First-principles data

[HSE06 (partly with r²SCAN force constants) + T-matrix and Boltzmann transport] zinc-blende silicon carbide, Rh replacing C (Rh_C), defect charge +1, concentration 1e20 cm⁻³, carrier-phonon scattering not included (remark: the same calculation in r2SCAN missed its lab check on dopants that give free carriers; the defect's scattering is probably a little low; may not be converged in the phonon mesh; from a small supercell, whose images affect the defect strongly): suppression of the phonon thermal conductivity at 300 K = 61 %, extra thermal resistivity at T = 300 K = 2.9 m K/kW